| Compound | Symmetry | Case | Functional | Remark | Result |
|---|---|---|---|---|---|
| F4In2Mg(010) surface | No. 15 | top layer 2 In, then 2 F and MgF2 | r2SCAN | - | surface energy 0.20 J/m² |
| delta-Sb2Te | - | dilute Se solute | r²SCAN+rVV10 | it replaces Te | heat of solution at saturation 0.12 eV; change of volume -6.1 Å³ per solute atom |
| YBiF6 | Fm-3m | (100) surface, ending in F over YBiF4, from the bulk band edges | HSE06 | - | ionization potential 9.51 eV |
| orthorhombic YFeO3 | Pnma | (001) surface, ending in O over 2 O and Y, from the bulk band edges | HSE06 | - | electron affinity 2.41 eV |